PET-OMAD-S+D3(BJ) (machine-learned potential) predicts that lithium barium bismuth antimonide (Li$_8$Ba$_2$BiSb$_3$) in Pm has a bulk elastic modulus of 32 GPa.
LDA predicts that Mo substituting for Ir in Ca4IrO6 in R-3c (1 in 4) (remark: doubtful: it includes the strain energy of another functional's geometry) has an energy of substitution of -4.05 eV.
r²SCAN+D3(BJ) gives the (11$\bar{2}$0) surface of rubidium lutetium oxide (RbLuO$_2$) in P6$_3$/mmc (5.1 Å film) a calculated minimum direct band gap of 1.829 eV.
r2SCAN predicts that lanthanum on the yttrium site (10-fold site) in yttrium nickel germanide (Y$_2$NiGe$_6$) in Pm (1 in 8) has a near-Fermi-level density of states (DOS, window half-width ≈ 0.4 eV) of 0.263 states/eV per atom.
PBEsol gives gallium on the silicon site (next to 2 Ge and 8 W) in W$_{10}$GeSi$_5$ in C2 (1 in 10) a near-Fermi-level density of states (DOS, window half-width ≈ 0.4 eV) of 0.543 states/eV per atom.
r2SCAN gives nickel on the molybdenum site in Mo$_2$GaC MAX phase (1 in 16) a near-Fermi-level density of states (DOS, window half-width ≈ 0.4 eV) of 0.512 states/eV per atom.
HSE06 predicts that yttrium rhodium silicide (Y$_2$Rh$_3$Si) in R$\bar{3}$m has a near-Fermi-level density of states (DOS, window half-width ≈ 0.4 eV) of 0.400 states/eV per atom.
MS-PBEl gives the (100) surface of calcium palladium antimonide (Ca$_2$Pd$_3$Sb$_2$) in C2/m (5.0 Å film) (remark: doubtful) a near-Fermi-level density of states (DOS, window half-width ≈ 0.2 eV) of 0.682 states/eV per atom.